Calculated properties

crystal & symmetry & case & method & remark & result \\
\hline
SiC (carborundum) & F$\bar{4}$3m & under uniaxial tension along [100], all other stress components relaxed & RPBE & the same calculation in r2SCAN missed its lab check & tensile σ$_{ideal}$ (first true-stress peak) 86.1 GPa \\
the gas-phase dissociation GeOBr2⁺ → GeBr2 + O⁺ & - & - & ωB97M-V//ωB97X-D3(BJ) & not checked against measurements & dissociation energy (T = 0 K) 7.08 eV \\
a free-standing (-201) film of 2 cation layers cut from β (C2/m) Ga2O3 & - & indexed on a 12.2 × 3.0 × 5.8 Å cell, bare & one-shot HSE06 on r²SCAN+rVV10 orbitals and geometries & not checked against measurements; the film left that phase as it relaxed, and what it became depends on the search & surface excess energy per unit area relative to the parent crystal, averaged over both sides 0.682 J m⁻²; energy relative to the bulk β (C2/m) phase 477.5 meV per cation \\
Si(OEt)4 adsorbed on TiN(111), with a full layer of O in the places of the next N & - & coverage 0.68 per nm², intact & vdW-DF2 & not checked against measurements; an idealized termination; a bond of the surface opens & E$_{slab}$+ads − E$_{slab}$ − E$_{ads}$,free -2.14 eV \\
HF attack on a GeH$_{3}$-SiH$_{3}$ cluster representing SiGe with Ge–Si bond rupture in aqueous medium & - & microsolvated by 3 additional H2O, c(etchant) = 1 mol/L, direct path without an adduct & ωB97M-V/C-PCM//B3LYP-D4 & this method missed its lab check & Gibbs energy change ΔG for forming the prereaction complex from the separated reactants at 25 °C 37.3 kJ/mol; transition-state free energy relative to infinitely separated reactants at 25 °C (Ge–F bond forms as Ge–Si bond breaks, with H transfer) 185.1 kJ/mol; product-complex free energy at 25 °C, referenced to the free reactants 17.0 kJ/mol \\
surface reaction MoO(CH$_{2}$CHCH$_{2}$)_ads → MoO_ads + CH$_{2}$CHCH$_{2}$_ads over Mo(110) & - & - & r²SCAN+rVV10//rev-vdW-DF2 & this method puts whole depositions too far uphill & reaction energy with each species adsorbed separately 0.42 eV \\
clean (111) surface of copper & - & bis(ethylcyclopentadienyl)ruthenium adsorbed on a full inhibitor layer of methanethiol (bound by MeSH → CH3S* + ½ H2; 6.1 per nm²), cell footprint 1.48 nm², gas pressure set to 10 Pa & transition-state theory on r²SCAN+rVV10 & not checked against measurements; with estimated vibrations & log10 of the equilibrium site occupancy (fraction of sites) by the intact molecule at 250 °C, neglecting reactions -7.9 \\
H-Ge(110) with one Ge-H bond on each topmost Ge atom & - & recoil ejection of GeH from the surface, GeH group with 3 Ge–Ge bonds to the solid and its Ge at 1.26 Å below the outermost atom, launched as a whole with 8.827 eV along the outward normal, 1.36 nm² surface cell, T = 0 K, single trajectory & r²SCAN molecular dynamics & - & pull-back force on GeH at 10.6 fs 2.58 eV/Å; pull-back force on GeH at 22.31 fs 3.41 eV/Å; pull-back force on GeH at 35.15 fs 3.20 eV/Å; pull-back force on GeH at 50.46 fs 2.77 eV/Å; pull-back force on GeH at 70.26 fs 1.74 eV/Å; pull-back force on GeH at 92.3 fs 1.58 eV/Å \\
diamond cubic elemental silicon & - & Te$_{Si}$-V$_{Si}$ pair, charge -1, spin 1/2, about Cs symmetry, nucleus: Te with 3 Si at 2.62 to 2.64 Å, part of the defect, 3.32 Å from the atom with the most spin & PBEsol on HSE06 geometries & - & site spin magnetisation (Voronoi-cell integration) 0.020 electrons \\
AlCl3 on α-cristobalite SiO2(101) with 4.9 Si-CH3/nm² & - & 0.61 intact molecules per nm² & r²SCAN+rVV10 & - & net charge of the adsorbed species by Bader partitioning 0.02 e; vacuum energy level shift on adsorption 0.83 eV \\
a-InGaZnO$_{4}$ & - & Ga atom (neighbours O at 1.83, 1.85, 1.85 and 1.94 Å; nearest metal Zn at 2.86 Å; 4.21 Å from the defect) at an O vacancy holding two H (charge +1; as H2; the missing O was bonded to 2 In and 1 Ga; nearest metals In at 2.1 Å, Ga at 2.3 Å, In at 3.0 Å, Ga at 3.7 Å and Ga at 3.8 Å) & LAK on r²SCAN geometries & a learned potential made the glass; it may ionize in a larger cell; this form is never the stable one in HSE06 & site-projected s spin magnetisation (PAW sphere) 0.006 electrons; atomic p spin population (PAW sphere) 0.003 electrons; local d spin magnetization in the PAW sphere 0.000 electrons \\
atomic O adsorbed on Ru(0001) precovered with 1.3 chd per nm² & - & 1.59 nm² cell, chd: 1,3-cyclohexadiene & RPBE//rev-vdW-DF2 & the same calculation in rev-vdW-DF2 missed its lab check on clean surfaces; the search may have missed a lower arrangement of the layer & E$_{f}$ (vs. H$_{2}$O(g), H$_{2}$(g)) -0.19 eV \\